Simulation summary

sapphire (Al2O3), Bi replacing Al, charge -1, spin 1/2, about C3 symmetry, nucleus: O with 3 Al at 1.80 to 1.91 Å, 2.6 Å from the atom with the most spin, mean of 3 alike
functional: HSE06
isotropic ¹⁷O hyperfine coupling a: -53.7 MHz
axial ¹⁷O hyperfine coupling b (A∥ = a + 2b): -7.18 MHz
quadrupole coupling eQVzz/h of ¹⁷O: 3.07 MHz
field-gradient asymmetry η: 0.76
net spin on the atom (in its Voronoi cell): 0.059 electrons
net s spin on the atom (in its PAW sphere): 0.006 electrons